First-principles data

A complex of tin-site niobium and tin-site gallium in rutile SnO2 (No. 136) (charge +1, spin 1/2, about Cs symmetry, nucleus: Sn with 6 O at 2.02 to 2.21 Å, 2.21 Å from the atom with the most spin, mean of 2 alike) was studied in HSE06 (remark: the isotropic part lacks core polarization), where its smallest-magnitude principal value of the ¹¹⁹Sn hyperfine tensor equals 96.4 MHz, its intermediate-magnitude principal component of the tin-119 hyperfine interaction equals 101 MHz and its tin-119 hyperfine tensor eigenvalue with the largest absolute value equals 115 MHz.